DFT results

* rhombohedral YOF [R-3m], Co on Y's site: DFT (r2SCAN) Bader charge on Co for defect charge state q = +1 1.75 e, Bader charge on Co for defect charge state q = 0 1.62 e, Bader charge on Co for defect charge state q = -1 1.35 e, Bader charge on Co for defect charge state q = -2 0.76 e, Bader charge on Co for defect charge state q = -3 0.31 e
* one excess Ag atom in methyl-terminated silicate glass (SiCOH) having 2 methyl groups per 3 Si atoms, net charge +1, mean of the cells: DFT (r2SCAN) (remark: the glass is a bond-switching model) Bader charge of Ag in the initial state of the migration 0.72 e, total spin moment at the initial state (IS) of the hop 0.0 Bohr magnetons, shortest interatomic distance to Ag in the initial state of migration 2.27 angstrom, strain energy of the glass in the initial state of migration 0.38 eV